formula  symmetry  system  theory  near-Fermi-level density of states (DOS, window half-width ≈ 0.4 eV) [states/eV per atom]
tetragonal NbRh  P4/mmm, tetragonal  In(Nb) defect, x_In = 25%  DFT (PBEsol)  0.788